{"compound": "alpha-scandium", "method": "rev-vdW-DF2", "d_min(Sc-Sc) [angstrom]": 3.181}